DFT results

Calculations on a Zn-for-C substitution in zincblende silicon carbide (charge state +4, Zn relaxed off-center, resembling an interstitial–vacancy pair) with r2SCAN yield a zinc–carbon separation (3 closest C atoms neighbouring Zn or its initial position) of 2.15 angstrom, a Zn–C bond-stretching force constant k (3 closest C among the neighbours of Zn and of its original site) of 3.7 eV/Å², a zinc–silicon separation (3 closest Si atoms neighbouring Zn or its initial position) of 2.27 angstrom, a Zn–Si bond-stretching force constant k (3 closest Si among the neighbours of Zn and of its original site) of 8.1 eV/Å², an interatomic distance between Zn and the 4th nearest of the silicon atoms neighboring it or its starting position of 3.41 angstrom and a Zn–Si stretching force constant for the 4th nearest Si among the neighbors of Zn and of its initial site of -0.2 eV/Å².